DFT-r2SCAN run on delafossite AgScO2 (R-3m) finished: theoretical density = 5.57 g cm⁻³, E_hull (compound itself excluded from the hull) = -31 meV atom⁻¹, cohesive energy (E_coh) = 5.63 eV/atom
DFT-r2SCAN run on orthorhombic FeSc3C4 (Immm, #71) finished: theoretical density = 4.41 g cm⁻³, E_hull (compound itself excluded from the hull) = -16 meV atom⁻¹, cohesive energy (E_coh) = 6.40 eV/atom, density of states at the Fermi energy = 0.37 per eV per atom
DFT-r2SCAN run on orthorhombic RhScGe (Pnma, #62) finished: theoretical density = 7.34 g cm⁻³, E_hull (compound itself excluded from the hull) = -61 meV atom⁻¹, cohesive energy (E_coh) = 5.50 eV/atom, density of states at the Fermi energy = 0.34 per eV per atom
r²SCANh run on Sr8AlHf7N16 (C2/m) finished: theoretical density = 8.13 g cm⁻³, E_hull (compound itself excluded from the hull) = 120 meV atom⁻¹
DFT-r2SCAN run on tetragonal SrHCl (P4/nmm, #129) finished: theoretical density = 3.51 g cm⁻³, E_hull (compound itself excluded from the hull) = -49 meV atom⁻¹, cohesive energy (E_coh) = 3.63 eV/atom [measured: density = 3.52 g/cm³ (PbFCl type)]
DFT-r2SCAN run on Cu2In2SeS3 (C2) finished: theoretical density = 5.02 g cm⁻³, E_hull (compound itself excluded from the hull) = 3 meV atom⁻¹, cohesive energy (E_coh) = 3.61 eV/atom
r²SCAN+rVV10 run on orthorhombic GaInS3 (Cmc21, #36) finished: theoretical density = 4.18 g cm⁻³, E_hull (compound itself excluded from the hull) = -9 meV atom⁻¹, cohesive energy (E_coh) = 3.78 eV/atom
r²SCAN+rVV10 run on orthorhombic CdLiAsO4 (Cmcm, #63) finished: theoretical density = 5.10 g cm⁻³, E_hull (compound itself excluded from the hull) = 4 meV atom⁻¹, cohesive energy (E_coh) = 4.20 eV/atom